platinum substituting for molybdenum next to one hydrogen adatom in free-standing monolayer 2H-MoS2
functional: r²SCAN+rVV10
remark: not checked against measurements
formation energy when neutral (from fcc Pt, H2 gas and bcc Mo): 4.41 eV